With r2SCAN meta-GGA, we obtain for Co$_{5}$FeGa$_{2}$ [P4/mmm, #123] a self-consistent r2SCAN anisotropy field of -0.9 T, a magnetic hardness parameter κ (self-consistent r2SCAN) of 0.00, an upper bound on (BH)_max from self-consistent r2SCAN of 0 kJ/m³ and a magnetization μ_0M (r2SCAN) of 1.36 T.